Within a mean-field microkinetic model on r2SCAN+rVV10//rev-vdW-DF2 (worse than guessing on published processes), NiSi-on-NiSi(111) thermal ALD (Ni/Si-terminated starting surface, Ni(CO)4 pulse then SiH4 pulse) (doses: 10 Pa for 2 s then 100 Pa for 10 s, with 5 s purges) (remark: this model missed its lab check; growth from the precursor alone may be false; the model has no sink for the precursor's carbon, so any that stays limits growth; unlimited, CVD-like growth from an endless supply of gas, off the film's composition, with solid C favoured; the amount may depend on the film's assumed reach) is found to have a net Ni growth per cycle (400 °C) of 87 atoms/nm² and a net Si growth per cycle (400 °C) of 170 atoms/nm².
Within a mean-field microkinetic model on optB88-vdW//rev-vdW-DF2 (worse than guessing on published processes), thermal ALD of NiSi2 on Si-terminated NiSi2(111) from NiCp(NO), then SiH3CH3 (doses: 10 Pa for 2 s then 100 Pa for 10 s, with 5 s purges) (remark: this model missed its lab check; growth from the precursor alone may be false; the model has no sink for the precursor's carbon, so any that stays limits growth; saturation is unsure, as dense layers rebuild the surface; no growth of NiSi2, with solid Si3N4 favoured; that may be false, as this functional puts deposition too far uphill) is found to have a net Ni growth per cycle (100 °C) of 0.00 atoms/nm², a net Si growth per cycle (100 °C) of 0.00 atoms/nm², a net Ni growth per cycle (200 °C) of 0.00 atoms/nm² and a net Si growth per cycle (200 °C) of 0.00 atoms/nm².
thermal ALD of Ni2Si on Ni-terminated δ-Ni2Si(100) (axes b < a < c) from Ni(iPr-amd)2, then SiH3N(CH3)2 (doses: 10 Pa for 2 s then 100 Pa for 10 s, with 5 s purges, iPr-amd: N,N'-diisopropylacetamidinate) was studied in a mean-field microkinetic model on rev-vdW-DF2 (worse than guessing on published processes) (remark: this model missed its lab check; growth from the precursor alone may be false; the model has no sink for the precursor's carbon, so any that stays limits growth; saturation is unsure, as dense layers rebuild the surface; unlimited, CVD-like growth from an endless supply of gas, off the film's composition, with solid C favoured; the amount may depend on the film's assumed reach), where its net Ni growth per cycle (300 °C) equals 110 atoms/nm² and its net Si growth per cycle (300 °C) equals 210 atoms/nm².